Calculated properties

When trigonal CsMnBiCl6 [P312, trigonal] is calculated with r2SCAN (remark: doubtful), the hole effective mass (harmonic mean over directions) is 4.859 m_0.

We ran LDA on trigonal ZnHfF6 [P-31c, trigonal] and found that its hole effective mass (harmonic mean over directions) is 3.896 m_0, its Voigt–Reuss–Hill shear modulus is 29.56 GPa, its VRH-averaged elastic modulus E is 76.71 GPa, its stiffness matrix element C11 is 82.71 GPa and its stiffness matrix element C12 is 41.84 GPa.

When C3H8ClNO4 [P21/c] (at 4 GPa) is calculated with r2SCAN+D3(BJ)-ATM (remark: doubtful), the hole effective mass (harmonic mean over directions) is 3.511 m_0.

When InCu7O4 [C2/m] is calculated with rSCAN, the hole effective mass (harmonic mean over directions) is 1.497 m_0.

We ran SCAN on monoclinic Mg2SnZnO4 [P2/m, monoclinic] (at a pressure of 8 GPa) (remark: doubtful) and found that its hole effective mass (harmonic mean over directions) is 0.927 m_0.

When rhombohedral YIn3Ge4O14 [R-3m, rhombohedral] is calculated with PBEsol, the hole effective mass (harmonic mean over directions) is 1.422 m_0.

We ran rVV10 on trigonal Sr2CdZnO2S2 [P3m1, trigonal] and found that its hole effective mass (harmonic mean over directions) is 0.562 m_0, its Voigt–Reuss–Hill shear modulus is 27.59 GPa, its VRH-averaged elastic modulus E is 72.35 GPa, its stiffness matrix element C11 is 105.3 GPa and its stiffness matrix element C12 is 48.94 GPa.

When tetragonal ZnGaAlS4 [I-4, tetragonal] (at a pressure of 0.5 GPa) is calculated with GLLB-SC, the hole effective mass (harmonic mean over directions) is 0.577 m_0.

When tetragonal MgCu2F12 [P-4m2, tetragonal] is calculated with rev-vdW-DF2 (remark: doubtful), the hole effective mass (harmonic mean over directions) is 2.174 m_0.

We ran PBEsol on monoclinic cadmium pyroniobate (Cd2Nb2O7) [C2/m, monoclinic] (remark: doubtful) and found that its hole effective mass (harmonic mean over directions) is 1.767 m_0.

We ran r2SCAN on monoclinic Hf2ZrTiO8 [Pm, monoclinic] (under uniaxial strain of +2% in the [001] direction) and found that its hole effective mass (harmonic mean over directions) is 2.922 m_0.

When rhombohedral Y2NiZnO6 [R-3, rhombohedral] (keeping the Y2PdZnO6 lattice) is calculated with PBEsol, the hole effective mass (harmonic mean over directions) is 2.532 m_0.